Calculated properties

r2SCAN+rVV10 predicts that the removal of one surface atom as TaCl5(g) on initially clean Ta(110) after adsorption of 19.6 Cl atoms per nm² (0.92 nm² cell) (remark: not checked against measurements; a rebuilt layer, which a real surface needn't reach; an upper bound) has a lowest-energy removal cost among the sites examined, any ligands taken off the surface of -1.42 eV.

r2SCAN+rVV10 predicts that the etch step *AlCl2 + HCl(g) → *AlCl2-Cl + H (on 1 O) (HCl splitting its H-Cl bond; once the site has reacted with 2 HCl) on amorphous-phase Al2O3 with a clean, unfunctionalized surface (at a site with one Al that starts bonded to O at 1.84, O at 1.87, O at 1.90, Cl at 2.12 and Cl at 2.39 Å, 1.11 nm² cell) (remark: one patch of a glass that a learned potential made) has a theoretical thin-slab energy gap before the reaction step, taking surface states into account of 3.75 eV, a theoretical electronic gap of the thin slab model at the TS geometry, counting surface states of 3.72 eV and a theoretical post-reaction thin-slab bandgap (products adsorbed, surface states included) of 3.80 eV.